Calculated properties

When anatase TiO2 ((101) film at -2% biaxial strain, space group C2/m, the ideal anatase cell's axes) is calculated with PBEsol on r2SCAN+rVV10 geometries (remark: not checked against measurements), the site-averaged aa component of the Ti Born effective charge tensor is 6.31 e, the average Born effective charge of Ti along the b axis is 6.78 e, the mean Born effective charge Z*cc of Ti is 5.66 e, the site-averaged aa component of the O Born effective charge tensor is -3.16 e, the average Born effective charge of O along the b axis is -3.39 e and the mean Born effective charge Z*cc of O is -2.83 e.